{"formula": "Pt8Zr", "sg": "No. 139", "xc": "GFN1-xTB (tight binding)", "volume per atom [A^3/atom]": 18}
{"formula": "Cd3STe2", "sg": "No. 44", "xc": "GGA-PBEsol", "theoretical E_gap [eV]": 0.5}
{"formula": "V8Cd", "sg": "I4/mmm", "xc": "PET-MAD-S 1.6 (machine-learned potential)", "lowest q = 0 optical phonon frequency ν_opt (minus sign if imaginary) [cm⁻¹]": 103.2}
{"formula": "SrZnGe2O6", "sg": "R-3", "xc": "MACE-MPA-0 (machine-learned potential)", "elastic stiffness constant C44 [GPa]": 25.00, "polycrystalline Poisson's ratio ν (Hill average)": 0.307, "v_L (polycrystal) [km s⁻¹]": 5.943, "transverse sound velocity v_t of the polycrystalline aggregate [km s⁻¹]": 3.135, "elastic Debye temperature θ_D [K]": 436.2}